DFT (PBEsol) run on Co₇Ga [#225], V_Co⁰ defect (next to 10 Co and 2 Ga), 32-atom cell finished: mean density of states in a window of roughly ±0.4 eV centred on E_F = 1.369 states/eV per atom, spin polarization near E_F = -57.30 %, total spin moment m_s of the cell = 38.53 Bohr magnetons, highest spin moment of any atom = 1.601 Bohr magnetons
DFT (r2SCAN) run on Ge₂SnSr₂ [#127], Sn_Ge⁰ defect, 30-atom cell finished: mean density of states in a window of roughly ±0.4 eV centred on E_F = 0.414 states/eV per atom
hybrid DFT (HSE06) run on AuCo₂Zr₂ [#127], V_Zr⁰ defect, 30-atom cell (remark: doubtful: the cells may be in different spin or electronic states, so their differences needn't come from the stated change) finished: mean density of states in a window of roughly ±0.4 eV centred on E_F = 0.457 states/eV per atom, total spin moment m_s of the cell = 11.39 Bohr magnetons
r2SCAN-L run on Al₁₆Rh₇Ti₆ [#225], Hf_Ti defect, 1 in 6 finished: mean density of states in a window of roughly ±0.4 eV centred on E_F = 0.554 states/eV per atom
HISS run on Ga₉Mg₂Zn [#123] finished: mean density of states in a window of roughly ±0.4 eV centred on E_F = 0.297 states/eV per atom
optB86b-vdW run on S₄V₅ [#87], Ru_V defect (7-fold site), 20% Ru finished: mean density of states in a window of roughly ±0.4 eV centred on E_F = 0.674 states/eV per atom
DFT (r2SCAN) run on LaRhPdSbAs [P4/nmm], neutral C interstitial, 30-atom cell finished: mean density of states in a window of roughly ±0.4 eV centred on E_F = 0.422 states/eV per atom
optPBE-vdW run on InLuPd₆Sc₃Y [#44] finished: mean density of states in a window of roughly ±0.4 eV centred on E_F = 0.618 states/eV per atom, enthalpy of mixing ΔH_mix from the Immm end members YLu₂Sc₃Pd₆ and YIn₂Sc₃Pd₆ = 6.414 meV/atom
optB86b-vdW run on orthorhombic PtSi, Pb_Si defect, 25% Pb finished: mean density of states in a window of roughly ±0.4 eV centred on E_F = 0.338 states/eV per atom
v2-sregTM run on AsS₄Sc₄ [#87], Ge_As defect, 1 in 4 finished: mean density of states in a window of roughly ±0.4 eV centred on E_F = 0.313 states/eV per atom
DFT (PBEsol) run on AuMg₂ [#62], Au_Mg⁰ defect (site 2 of 2), 24-atom cell finished: mean density of states in a window of roughly ±0.4 eV centred on E_F = 0.331 states/eV per atom
r2SCAN+SOC run on MoNbPt₂Si₆W [#8] finished: mean density of states in a window of roughly ±0.4 eV centred on E_F = 0.432 states/eV per atom, enthalpy of mixing ΔH_mix from the Cm end members NbMo₂Pt₂Si₆ and NbW₂Pt₂Si₆ = 0.535 meV/atom